[r2SCAN+rVV10] polar Pca2₁ ZrO2 with cation-site fractions of 6.25% Ba and 12.5% Nb, 0 GPa, Zr26Nb4Ba2O64 quasirandom supercell, single configuration, single domain, 1-axis on the long axis, 3-axis on the polarization vector as defined from cubic fluorite (remark: not checked against measurements): piezoelectric stress constant e33 = -1.60 C/m2, piezoelectric stress constant e31 = -2.43 C/m2, piezoelectric stress constant e32 = -2.56 C/m2, piezoelectric stress constant e15 = -0.35 C/m2, piezoelectric stress constant e24 = 0.65 C/m2
[ωB97M(2) with measured sublimation enthalpies] the reaction Ni(tmeda)Cl2(g) + H2O(g) → Ni(s) + tmeda(g) + 1/2 O2(g) + 2 HCl(g), tmeda: tetramethylethylenediamine (remark: the same calculation in ωB97M-V missed its lab check): reaction enthalpy at 298 K = 3.91 eV
[PBEsol ΔSCF on r2SCAN+rVV10 geometries] adsorbate-free Cu(111), surface Cu atom (bonded to 9 Cu, and to Cl of the adsorbate; level with the adsorbate-free surface's top heavy atom; one of 3 alike) beside the adsorbed product of the step BCl3 → BCl2* + Cl*, areal coverage of 1.14 per square nanometer (remark: its lab check passed, but had no case like this; the product may have lower forms): Cu 2p3/2 core-level binding energy relative to EF (calibrated against one experimental peak) = 932.59 eV, ΔBE(Cu 2p3/2) vs. the substrate peak = -0.22 eV
[LC-ωPBE] Si dangling bond (three C back-bonds) near the nitrided SiO2/4H-SiC(0001) and (000-1) interfaces, 0.7 Å into the 4H-SiC from interface 1, the Si face, (0001), of 4H-SiC against nitrided SiO2, total charge 0, reaction: Si• + H2S → Si-SH + H (remark: one path at one site in one model; the bonds that change differ from those named; the end is hardly a minimum; not checked against measurements): final-state energy on the reaction path, measured from the unreacted neutral dangling bond and isolated H2S = 0.98 eV
[r2SCAN+rVV10] otherwise H-covered Si(001)-2×1, reaction GeCl4(g) → GeCl3* + Cl* (dissociative adsorption) at neighbouring atoms of two dimers in one row (bare Si and bare Si), 2.36 nm² cell (remark: not checked against measurements): E_ads before reaction (negative = bound) = -0.37 eV, reaction energy from separated reactants to product = -3.29 eV
[binary-encounter-Bethe (BEB) theory on Hartree-Fock orbitals with an ωB97M-V threshold] gaseous TeCl(NH2), name: amidochlorotellurium (remark: this method missed its lab check): peak total electron-impact ionisation cross-section = 10.6 Å²
[HSE06 on r2SCAN geometries] amorphous In-Ga-Zn oxide (In:Ga:Zn = 2:1:2), O atom (bonded to 1 In, 1 Ga and 1 Zn; 3.73 Å from the defect) at an O vacancy holding one H (charge +1; as H on metal; the missing O was bonded to 1 Ga and 3 Zn; nearest metals Zn at 2.0 Å, Zn at 2.2 Å, Ga at 2.3 Å, Zn at 2.7 Å and Zn at 3.3 Å) (remark: such values missed their lab check; a learned potential made the glass): electric quadrupole coupling constant C_Q of the O-17 nucleus = 5.69 MHz
[optB86b-vdW on r2SCAN geometries] cubic NbC (Fm-3m, cubic), Mg solute, element-rich limits at μi = μi(pure element) or where a vacancy formation energy reaches zero, other compounds neglected (remark: not checked against measurements; this route is in doubt): Q_int (equilibrium, Nb-rich, from the most stable site) = 9.41 eV, Q_int (equilibrium, C-rich, from the most stable site) = 9.54 eV
[TASK on r2SCAN geometries] 4H-SiC (P63mc) with Mg on 2.78% of the C sites (1.3×10²¹ cm⁻³), periodic array of neutral dopants, site beside 4 Si (quasi-cubic), at the undoped r2SCAN lattice, site symmetry 1, no spin-orbit coupling (remark: not checked against measurements; another form is close in energy, and other methods may prefer it): computed ⟨EIB⟩ − EV of the lowest gap impurity band = 1.60 eV, computed lower edge of the lowest in-gap impurity band relative to the VBM = 1.36 eV, computed upper edge of the lowest in-gap impurity band above the VBM = 1.78 eV, occupation of the lowest impurity band in the band gap = 100 %, magnesium share of the lowest impurity-derived band in the band gap = 5 %, magnesium-neighbour weight of the lowest impurity band in the gap = 42 %
[HSE] bixbyite In2O3, Ga_In-O_i, charge +1, spin 1/2, on the In site with 6 O at a mean 2.19 Å, about C1 symmetry, nucleus: In with 6 O at 2.13 to 2.24 Å, 4.7 Å from the atom with the most spin: quadrupolar coupling constant CQ of ¹¹⁵In = -88.7 MHz, asymmetry parameter η = 0.82, Voronoi spin population of the atom = 0.001 electrons, d contribution to the site's PAW-sphere spin magnetisation = 0.001 electrons
[RPBE//rev-vdW-DF2] reaction Rh(MeCp)(chd)* → Rh(cyclo[CH2CHCHCHCHCH])(MeCp)* + H* on Rh(100), chd: 1,3-cyclohexadiene (remark: a lower path, on which other bonds change too, may exist): transition-state level on the energy profile, with the gas-phase reactant as zero = 1.13 eV
[LC-ωPBE-D3(BJ)/SMD//B3LYP-D4] cleavage of the In–P bond by aqueous OH⁻ in the In(OH)2(H2O)-PH2 cluster model of InP, hydrolysis in 1 M etchant with 3 extra explicit solvent waters (remark: this method missed its lab check; the change with temperature is unreliable; the metal has fewer neighbors than in many solids, so may react far more easily than its film; the metal may hold too few waters; ωB97M-V's barriers on metals are below measured ones): log10 of the pseudo-first-order Eyring rate constant per bond in s⁻¹ at 80 °C and 1 mol/L etchant = -3.1
[HISS] V_O defect in the interface region of a-La2O3 on a-HfO2, interface 1, depth 5.4 Å into a-HfO2, 3 hafnium neighbors (remark: one site in one model; not converged with the cell's size; a lower structure may be missing; the same calculation in HSE06 missed its lab check): defect effective U parameter centered on charge state +1 = -0.61 eV
[r2SCAN+rVV10] otherwise clean GaAs(110), reaction PH2* + H* → PH* + H2(g) (elimination from an adsorbed fragment; the group's H leaves with the other site's H, and its P atom bonds to that site) at two bonded surface atoms (Ga-PH2 and As-H), 1.35 nm² cell (remark: not checked against measurements): reaction energy ΔEr to the isolated products = 0.83 eV, reaction energy ΔE before by-product desorption, products adsorbed = 0.77 eV, desorption energy of the volatile product = 0.06 eV
[DFT-LDA] vacancy-compensated Tb-doped ZrO2 (monoclinic, P21/c) with 12.5% Tb on cation sites and 3.12% vacancies on O sites, σ = 0, single SQS configuration, Zr28Tb4O62: εr^S (static, mean) = 19.1, smallest eigenvalue of the static εr tensor at zero strain change = 16.4, intermediate principal static dielectric constant at constant strain = 19.6, largest principal static dielectric constant at fixed strain = 21.4
[rev-vdW-DF2//r2SCAN+rVV10] clean a-Al2O3 surface, etch step *OH + *OH → *O + H2O(g) (H2O forming from OH and a neighbouring OH; once the site has reacted with 2 HF), at a site with one O that starts bonded to H at 0.97, Al at 1.86 and Al at 1.87 Å, whose 0.97 Å bond breaks, 1.11 nm² cell (remark: not checked against measurements; one patch of a glass that a learned potential made; the initial surface may have a lower form): reaction energy for infinitely separated products = 1.75 eV, reaction energy with the products still on the surface, before desorption = 1.22 eV
[RPBE on r2SCAN+rVV10 geometries] Cs adatom on a free-standing 1H-WS2 monolayer with a nearest-neighbour S divacancy in the top layer (remark: not checked against measurements): activation energy for passing through the sheet from above, starting from the landing site = 13.62 eV, bottom-to-top penetration barrier (Eb) from the as-landed adsorbed state = 13.38 eV
[ωB97M-V//ωB97X-D3(BJ)] gas-phase dissociative electron attachment e⁻ + Al(OH)(Me-amd)2 → Al(Me-amd)2 + OH⁻, Me-amd: N,N'-dimethylacetamidinato (remark: not checked against measurements): thermochemical threshold at 0 K = 4.08 eV
[r2SCAN+rVV10//rev-vdW-DF2] surface reaction CH3OH(ads) → CH3(ads) + OH(ads) on C6H6-covered Mo(110) (1.7 C6H6 per nm²), supercell area of 1.75 nm² (remark: the same calculation in rev-vdW-DF2 missed its lab check on clean surfaces' barriers; the program warned about an electronic state; any barrier to entering the layer is left out): transition-state level on the energy profile, with the gas-phase reactant as zero = 0.10 eV
[r2SCAN+rVV10] a shorted capacitor of wurtzite Ga0.67Sc0.33N (0001) between Zr-ended ZrN(111) electrodes, 8 cation planes thick, ordered alloy with zigzag chains of the rarer cation, rock-salt ZrN strained to fit the film, single domain, planes counted from the interface that the polarization points away from (remark: not checked against measurements; an interface reacted): Bader charge averaged over the cations in cation plane 7 = 1.22 e, Bader charge averaged over the cations in cation plane 8 = 0.48 e
[PBEsol on HSE06 geometries] monoclinic ZrO2, Cl_O-H_i, charge -1, spin 1/2, on the O site with 3 Zr at a mean 2.09 Å, about C1 symmetry, nucleus: O with 4 Zr at 2.14 to 2.23 Å, 2.17 Å from the atom with the most spin: isotropic part of the ¹⁷O hyperfine tensor = 1.32 MHz, axial component of the ¹⁷O hyperfine tensor, (A∥ − A_iso)/2 = -2.43 MHz, e²qQ/h for ¹⁷O = -0.80 MHz, Voronoi spin population of the atom = 0.031 electrons
[transition-state theory with Eckart tunneling on ωB97M-V//ωB97X-D3(BJ)] vapor-phase conversion of IrCl3 and SiH2Cl2 into IrHCl2 and SiHCl3 by exchange of ligands (remark: not checked against measurements; overstated, as the saddle lies below the reactants; strong spin-orbit coupling is left out): log10(k∞/cm³ molecule⁻¹ s⁻¹) at 100 °C = -9.6, log10(k∞/cm³ molecule⁻¹ s⁻¹) at 200 °C = -9.6, log10(k∞/cm³ molecule⁻¹ s⁻¹) at 300 °C = -10.2, log10(k∞/cm³ molecule⁻¹ s⁻¹) at 400 °C = -10.9
[HSE] cubic diamond (C), Sn_C-V_C, charge +1, spin 1/2, about C2h symmetry, nucleus: C with 4 C at 1.52 to 1.55 Å, 2.41 Å from the atom with the most spin, mean of 4 alike: ¹³C Fermi contact term a = 9.17 MHz, dipolar ¹³C hyperfine coupling constant T (A∥ = a_iso + 2T) = 2.46 MHz, Voronoi spin population of the atom = 0.016 electrons, PAW-sphere s spin population of the atom = 0.002 electrons, site-projected net spin of p character (PAW sphere) = 0.011 electrons
[harmonic transition-state theory on RPBE//rev-vdW-DF2] the reaction Co(acac)2* → Co(acac)* + acac* on Co/Si-terminated CoSi2(110), acac: acetylacetonate: log10 of the forward rate constant in s⁻¹ at 200 °C = 11.1, log10 of the forward rate constant in s⁻¹ at 300 °C = 11.5, log10 of the forward rate constant in s⁻¹ at 400 °C = 11.8, log10 of the reverse reaction rate per site in s⁻¹ at unit coverages and 300 °C = -1.8, log10 of the fraction of gas-phase collisions with the surface that lead to reaction at 300 °C = -8.0